Computed values

formula	space group	system	method	remark	result	expt.
Co5Cu	P2/m	-	MEAM (force field)	without LO-TO splitting	maximum zone-center phonon frequency (no LO-TO splitting) 255 cm⁻¹	-
Ti4NbMo5	P4/mmm	-	PET-OMat-S (machine-learned potential)	-	G_VRH 8.60 GPa; aggregate Young's modulus Y (VRH) 25.37 GPa; elastic modulus C11 222.2 GPa; elastic modulus C12 144.6 GPa; elastic modulus C13 151.3 GPa; elastic modulus C33 216.3 GPa	-
Rb3RhH6	Fm-3m	-	PET-MAD-S 1.6 (machine-learned potential)	-	polycrystalline longitudinal sound velocity 3.694 km s⁻¹; shear sound speed (polycrystalline) 2.218 km s⁻¹; Debye temperature derived from elastic moduli 288.5 K	-
MoIrCuAl5	P3m1	-	PET-OMat-S (machine-learned potential)	-	elastic modulus C44 53.92 GPa; Poisson's ratio (Voigt–Reuss–Hill average) 0.351; polycrystalline longitudinal sound velocity 5.414 km s⁻¹; shear sound speed (polycrystalline) 2.593 km s⁻¹; Debye temperature derived from elastic moduli 348.6 K	-
Cu2Au3Sb	Cmmm	-	r2SCAN	-	cell volume per atom 16.9 Å³/atom	-
C4H4I2ZnN2	Imma	at p = 1.5 GPa	HSE06+D3(BJ)	-	effective mass of electrons 1.20 m_e	-
Hf2Co4MgZn	Amm2	-	HISS	-	cell volume per atom 13.6 Å³/atom	-
CsCrAs2S7	C2	-	HSE06	not the ground state	calculated E_g 2.51 eV	-
PtGa	R-3m	-	r2SCAN+rVV10	-	D(E) averaged from about 0.2 eV below to about 0.2 eV above E_F 0.326 states/eV per atom; ⟨v_F⟩ 9.218 10⁵ m/s	-
Fe6PbSi	R-3m	-	PBEsol	-	formation energy from the elements 0.04 eV atom⁻¹	-
Zr3Ni2Si3Ge	Cm	-	r2SCAN+rVV10	-	D(E) averaged from about 0.2 eV below to about 0.2 eV above E_F 0.349 states/eV per atom	-
ScGeIO6	P312	same cell size and shape as ScPbIO6	mBJ	-	median of the optical transition energies 7.615 eV	-
Ba2SrInO	P4/mmm	-	PBEsol	-	D(E) averaged from about 0.2 eV below to about 0.2 eV above E_F 0.701 states/eV per atom; G_VRH 21.86 GPa; aggregate Young's modulus Y (VRH) 55.01 GPa; elastic modulus C11 62.66 GPa; elastic modulus C12 16.17 GPa; elastic modulus C13 30.46 GPa	-
Sr2NiH4	I4/mmm	-	SevenNet-l3i5+D3(BJ) (machine-learned potential)	-	elastic modulus C44 19.58 GPa; Poisson's ratio (Voigt–Reuss–Hill average) 0.263; polycrystalline longitudinal sound velocity 3.742 km s⁻¹; shear sound speed (polycrystalline) 2.121 km s⁻¹; Debye temperature derived from elastic moduli 292.9 K	-
In3N2As	I4/mmm	-	PBEsol	-	formation energy from the elements 0.41 eV atom⁻¹	-
Ca2ScBiO6	Fm-3m	-	r2SCAN	-	effective mass of electrons 0.51 m_e	-
MoMnFeGa	F-43m	-	PET-OMat-S (machine-learned potential)	-	min. optical phonon freq. at Γ (imag. as negative) 138.7 cm⁻¹	-
Zr2TiVS8	P-3m1	at p = 1 GPa	r2SCAN+D3(BJ)	-	unit-cell edge length a 3.507 angstrom; c lattice constant 22.45 angstrom; crystallographic density D_x 3.734 g/cm3; average nearest-neighbour interatomic distance 2.476 angstrom; shortest S–neighbor distance in the first coordination shell 2.411 angstrom; longest center-to-vertex distance in the S coordination polyhedron 2.527 angstrom	-
Nb2Fe2In	P4/mbm	-	r2SCAN	-	D(E) averaged from about 0.2 eV below to about 0.2 eV above E_F 0.730 states/eV per atom	-
PbTe	P63mc	on the lattice of HgTe	WC	doubtful: the gap is so narrow that the bands may be inverted	reciprocal of the direction-averaged inverse hole effective mass 0.309 m_e	unstrained PbTe (Fm-3m): hole mass 0.2 m_e (overall value)
carbon diselenide	Pnma	-	HSE06+D3	-	min. optical phonon freq. at Γ (imag. as negative) 16.05 cm⁻¹	-
C14H16N2S6	P-1	at p = 4 GPa	rVV10	doubtful	reciprocal of the direction-averaged inverse hole effective mass 1.103 m_e	-
SrGa6	Pm-3m	-	HSE06	doubtful: it includes the strain energy of another functional's geometry	formation energy from the elements 0.03 eV atom⁻¹	-
Tl3TeO3F3	R3	-	PBEsol	-	calculated minimum direct band gap 2.372 eV	-